[PBE] Sn2Ge2Se7O, two-dimensional structure (remark: doubtful: the cell and its end members may not have kept one structure): mixing enthalpy ΔH_mix with respect to SnGeO4 and SnGeSe4 in the same 2D structure = 75.83 meV per atom